Formula; System; Functional; Remark; Result
clean (111) facet of Cu; "reaction Ru(tmm)(CO)3 → Ru(tmm)(CO)2* + CO* (Ru(tmm)(CO)3 = tricarbonyl(trimethylenemethane)ruthenium) at a full inhibitor layer of p-toluidine (bound by toluidine → C7H8N* + ½ H2; 4.0 per nm²), at a gas pressure of 10 Pa, in a 1.48 nm² simulation cell"; transition-state theory on rev-vdW-DF2//r²SCAN+rVV10; "not checked against measurements; a surface atom is drawn up, over an unknown barrier; an unconfirmed saddle; the inhibitors move aside, over an unknown barrier; the product can fall back, so it assumes a further step that takes 1 s; with estimated vibrations"; "log10 of the net rate per site in s⁻¹ at 150 °C, for this reaction in the absence of competing ones -29.1; log10 of the net rate per site in s⁻¹ at 250 °C, for this reaction in the absence of competing ones -26.1; log10 of the net rate per site in s⁻¹ at 350 °C, for this reaction in the absence of competing ones -24.0"
H-passivated Si(110) with a single H bonded to every outermost Si atom; reaction Si-H* + Ge2H6 → Si-GeH3* + GeH4, lateral cell area: 1.25 nm²; HSE06-D3(BJ)//r²SCAN+rVV10; "r2SCAN+rVV10 missed its lab check on barriers; a lower path may exist"; "reaction barrier from the adsorbed state 2.51 eV; apparent barrier (transition state vs. separated reactants) 2.14 eV"